Simulation summary

1. CuAl [P4/nmm]: DFT (r2SCAN) interband part of Im ε(ω) at a photon energy of 0.5 eV 19, interband part of Im ε(ω) at a photon energy of 0.75 eV 24, interband part of Im ε(ω) at a photon energy of 1 eV 47, interband part of Im ε(ω) at a photon energy of 1.25 eV 57, interband part of Im ε(ω) at a photon energy of 1.5 eV 43, interband part of Im ε(ω) at a photon energy of 2 eV 26
2. PdPtBi [C2/m]: DFT (r2SCAN) interband part of Im ε(ω) at a photon energy of 0.5 eV 65, interband part of Im ε(ω) at a photon energy of 0.75 eV 50, interband part of Im ε(ω) at a photon energy of 1 eV 38, interband part of Im ε(ω) at a photon energy of 1.25 eV 31, interband part of Im ε(ω) at a photon energy of 1.5 eV 31, interband part of Im ε(ω) at a photon energy of 2 eV 19
3. Mg2Pt8As [#123]: DFT (r2SCAN) interband part of Im ε(ω) at a photon energy of 3 eV 14, interband part of Im ε(ω) at a photon energy of 5 eV 6.0
4. HI2 [#12]: r2SCAN+rVV10 interband part of Im ε(ω) at a photon energy of 3 eV 4.7, interband part of Im ε(ω) at a photon energy of 5 eV 0.14